compound & symmetry & theory & result & expt. \\
\hline
Pd$_5$Au$_3$ & Cmmm & r2SCAN & density 14.69 g/cm³; energy above competing phases 10 meV/atom; cohesive energy 3.92 eV/atom; states at Fermi level 1.01 per eV per atom & - \\
Ti3GaC & Cmcm & r2SCAN & density 5.33 g/cm³; energy above competing phases -41 meV/atom; cohesive energy 5.66 eV/atom; states at Fermi level 0.63 per eV per atom & - \\
Y2Zr3Ge4 & P21/c & r2SCAN & density 6.53 g/cm³; energy above competing phases -29 meV/atom; cohesive energy 5.52 eV/atom; states at Fermi level 0.61 per eV per atom & - \\
zinc tin arsenide & P-4m2 & r²SCAN+rVV10 & density 5.56 g/cm³; energy above competing phases -95 meV/atom; cohesive energy 3.06 eV/atom & ZnSnAs2 (chalcopyrite, I-42d): density = 5.53 g/cm³ (pycnometric) \\
cubic Fe3AuN & Pm-3m, #221 & r2SCAN & density 10.75 g/cm³; energy above competing phases -5 meV/atom; cohesive energy 4.51 eV/atom; states at Fermi level 0.48 per eV per atom & - \\
TaCoB & P-62m & r2SCAN & density 12.76 g/cm³; energy above competing phases -24 meV/atom; cohesive energy 6.91 eV/atom; states at Fermi level 0.36 per eV per atom & - \\
Ti$_3$Cu$_2$ & I4/mmm & r²SCAN+rVV10 & density 6.16 g/cm³; energy above competing phases 55 meV/atom; cohesive energy 4.67 eV/atom; states at Fermi level 1.10 per eV per atom & - \\
ZrNb$_2$C$_2$ & P-3m1 & r2SCAN & density 7.23 g/cm³; energy above competing phases 76 meV/atom; cohesive energy 7.42 eV/atom; states at Fermi level 0.61 per eV per atom & - \\
Ba$_7$Nb$_4$MoO$_{20}$ & P3m1 & r2SCAN & density 5.84 g/cm³; energy above competing phases 7 meV/atom; cohesive energy 6.31 eV/atom & - \\
ordered Mg$_{1.5}$Hg$_{0.5}$Ag & P-3m1 & r²SCAN+rVV10 & density 7.32 g/cm³; energy above competing phases 0 meV/atom; cohesive energy 2.30 eV/atom; states at Fermi level 0.26 per eV per atom & - \\
Bi2In2Te5 & P-3m1 & r²SCAN+rVV10 & density 7.25 g/cm³; energy above competing phases 75 meV/atom; cohesive energy 2.79 eV/atom; states at Fermi level 0.46 per eV per atom & - \\
cubic double perovskite strontium aluminum niobate & - & r²SCAN+rVV10 & density 5.54 g/cm³; energy above competing phases -66 meV/atom; cohesive energy 6.50 eV/atom & - \\
Gd2Os & I4/mmm & r2SCAN & density 10.69 g/cm³; energy above competing phases 43 meV/atom; cohesive energy 5.54 eV/atom; states at Fermi level 0.43 per eV per atom & - \\
Ba3Zr2O7 & I4/mmm & r2SCAN & density 6.07 g/cm³; energy above competing phases -1 meV/atom; cohesive energy 6.57 eV/atom & - \\
Ba$_{24}$ZrMo$_7$O$_{48}$ & P1 & r2SCAN & density 6.13 g/cm³; energy above competing phases 28 meV/atom; cohesive energy 5.69 eV/atom & - \\
Nd4AsS3 & I4/mmm & r²SCAN+rVV10 & density 6.34 g/cm³; energy above competing phases 2 meV/atom; states at Fermi level 0.41 per eV per atom & - \\